Calculated properties

Q: What does DFT-PBEsol give for orthorhombic BaSrGe3(001) surface (No. 63) (4.2 Å thick)?
A: The electronic DOS in a window of about ±0.2 eV centered on the Fermi energy is 0.600 states/eV per atom.